{"compound": "GeI2", "space_group": "R-3m", "system": "nanosheet, 3 layers thick", "method": "r2SCAN", "electron effective mass m* [m₀]": 0.23}
{"compound": "V4CP2N", "space_group": "P-3m1", "method": "HSE06", "DOS within ~0.4 eV of EF [states/eV per atom]": 0.437}
{"compound": "Co2PtNi", "space_group": "P4/mmm", "method": "PBEsol+DMFT", "largest persistent d-electron local moment in the paramagnet [μ_B]": 1.455, "highest instantaneous on-site magnetic moment of the d electrons [μ_B]": 1.837}
{"compound": "AlCu", "space_group": "P21/m", "system": "(010)-oriented surface, 11.9 Å thick", "method": "HSE12", "calculated bandgap energy [eV]": 0.00, "measured": "bulk AlCu (body-centered orthorhombic): band gap = 0 eV (metallic, no gap)"}
{"compound": "Mg2FeRh4Ge", "space_group": "P4/mmm", "system": "neutral Mg vacancy (site 2 of 2), 32-site supercell, all Δμ = 0 relative to the elemental phases", "method": "PBEsol", "defect formation energy [eV]": 2.61}
{"compound": "ScCuGa2", "space_group": "Cmcm", "method": "r2SCAN", "calculated bandgap energy [eV]": 0.00}
{"compound": "MgB4", "space_group": "Pnma", "system": "Cl at the B position (5-fold site), substituted fraction x = 1/32", "method": "PBEsol", "lattice parameter a [angstrom]": 5.549, "b-axis lattice constant [angstrom]": 4.395, "c lattice constant [angstrom]": 7.518, "⟨d⟩ from the doped site to its 5 NNs [angstrom]": 2.258, "relative change in mean atomic volume [%]": 3.736}
{"compound": "Cu3SbSe4", "space_group": "I-42m", "system": "Mo substituting for Sb, 1 in 4", "method": "LDA", "remark": "doubtful: it includes the strain energy of another functional's geometry", "ΔE_sub [eV]": 0.27}
{"compound": "Mg5VO6", "space_group": "C2/m", "method": "LDA+U", "net magnetization [μ_B/atom]": 0.25}
{"compound": "BaTiF6", "system": "thin film exposing the (11-20) face, slab thickness of about 7 Å", "method": "LDA", "CBM depth below vacuum [eV]": 4.70}
{"compound": "CoPt5", "space_group": "Cmmm", "method": "r2SCAN", "lattice parameter a [angstrom]": 3.877, "b-axis lattice constant [angstrom]": 11.71, "c lattice constant [angstrom]": 3.905, "density [g/cm³]": 19.38, "average nearest-neighbor distance [angstrom]": 2.712, "minimum atomic pair distance r_min [angstrom]": 2.696}
{"compound": "BeHg4Te5", "system": "thin film exposing the (010) face, thickness: approx. 9 Å, indexing: ordered cell, substitution: Se for outermost Te", "method": "HSE12", "CBM depth below vacuum [eV]": 4.21}
{"compound": "TiNbNi", "space_group": "Ima2", "system": "(010)-oriented surface, 6.1 Å thick", "method": "r2SCAN", "average nearest-neighbor distance [angstrom]": 2.464, "slab thickness between the outermost nuclei [angstrom]": 4.433, "minimum atomic pair distance r_min [angstrom]": 2.368}
{"compound": "Al5GaN2P3As", "space_group": "Cm", "method": "r2SCAN", "average distance from Ga to the nearest atom [angstrom]": 2.142, "average distance from Al to the nearest atom [angstrom]": 2.016}
{"compound": "CeCo3B2", "space_group": "P6/mmm", "system": "Ni substituting for Co, 1 in 18", "method": "r2SCAN", "DOS within ~0.4 eV of EF [states/eV per atom]": 0.685}
{"compound": "Ti3NbFe2", "space_group": "P4/mmm", "system": "(110) surface, 8.3 Å film", "method": "HSE06", "remark": "doubtful: it includes the strain energy of another functional's geometry", "surface formation energy [J m-2]": 2.70}
{"compound": "K3YCl6", "space_group": "R-3", "method": "HSE06", "calculated width of the largest electronic gap close to EF [eV]": 6.685, "calculated gap between the highest occupied and lowest unoccupied levels [eV]": 6.685}
{"compound": "Ba3Sr2Pd", "space_group": "Immm", "system": "(100)-oriented surface, 8.7 Å thick", "method": "PET-OMat-S (machine-learned potential)", "surface formation energy [J m-2]": 0.32}
{"compound": "GaAl4P2Sb3", "space_group": "Cm", "system": "(010)-oriented surface, 6.2 Å thick", "method": "rev-vdW-DF2", "IP [eV]": 5.29}
{"compound": "zincblende ZnPo", "system": "(110)-oriented surface, 11.1 Å thick", "method": "r2SCAN+D3(BJ)-ATM+SOC", "calculated minimum direct energy gap [eV]": 0.593}
{"compound": "LaSnSe", "space_group": "I4/mmm", "system": "(100)-oriented surface, 8.4 Å thick", "method": "r2SCAN", "work function Φ [eV]": 4.42}
{"compound": "BaMnFeAs2", "space_group": "I-4m2", "method": "HSE06", "net magnetization [μ_B/atom]": 1.40}
{"compound": "Mg3Cd3S5Te", "space_group": "Cm", "system": "neutral Mg antisite on the Cd site (site 3 of 3), 36-site supercell, all Δμ = 0 relative to the elemental phases", "method": "PBEsol+D3", "remark": "doubtful: it includes the strain energy of another functional's geometry", "defect formation energy [eV]": -1.54}
{"compound": "Ta2BP", "space_group": "P63/mmc", "system": "(11-20)-oriented surface, 8.3 Å thick", "method": "HSE06", "work function Φ [eV]": 4.24}